* PoI4 (C2/c), Ti substituting for Po, 1 in 8: r2SCAN+D3(BJ) calculated largest gap near E_F 1.512 eV, calculated E_LUMO − E_HOMO 1.512 eV
* Fe2CoAl(110) (F-43m, #216), 6.0 Å film: DFT-r2SCAN N(E) within ~0.2 eV of E_F 0.651 states/eV per atom, spin polarization around the Fermi energy -40.44 %, largest local magnetic moment (spin contribution) 2.942 Bohr magnetons
* In5AlN5As (P3m1, #156), Si-for-Al substitution, 1 in 4: MACE-MPA-0 (machine-learned potential) ΔE_sub 0.65 eV
* L12 TiPd3: MS0 (remark: doubtful: the average over energy may be far from the value at the Fermi level itself, and can even change the other way) N(E) within ~0.4 eV of E_F 0.629 states/eV per atom